## LaPd2Si3 (space group P6/mmm)
PET-OMat-S (machine-learned potential) results
bulk elastic modulus: 108 GPa

## Ni3Zn3GaPb (space group #38)
PET-OMat-S (machine-learned potential) results
bulk elastic modulus: 89 GPa

## AlB2-type niobium diboride (space group #191)
DFT-PBEsol results
bulk elastic modulus: 303 GPa

## Ti2PtPdSi4 (space group #6)
PET-MAD-S 1.6 (machine-learned potential) results
bulk elastic modulus: 142 GPa